Computed values

As measured, unstrained ZnO (wurtzite, P63mc) has a band gap of 3.37 eV (bulk). rock salt zinc oxide ([111] axis strained uniaxially by -1.5%) was studied in HSE06 hybrid DFT, where its computed smallest direct gap equals 3.919 eV.
wulfenite (lead molybdate) was studied in B3LYP, where its computed smallest direct gap equals 4.546 eV.
Within B3LYP, Mg2Zn2OTe3 (Cm) is found to have a computed smallest direct gap of 1.089 eV.
Within r2SCAN meta-GGA, BaSrMgB2O6 (Cm) is found to have a computed smallest direct gap of 5.435 eV.
Within evGW0@r2SCAN, SnSi7 (Cm) is found to have a computed smallest direct gap of 1.132 eV.
orthorhombic AlInPSb (Pmm2, no. 25) ((001)-plane biaxial strain: -1%) was studied in r2SCAN meta-GGA, where its computed smallest direct gap equals 0.597 eV.
trigonal Pb2TeCl2 (P-3m1, no. 164) was studied in DFT-LDA, where its computed smallest direct gap equals 1.352 eV.
Within MS2, monoclinic SnCa2F8 (C2/m, no. 12) is found to have a computed smallest direct gap of 5.295 eV.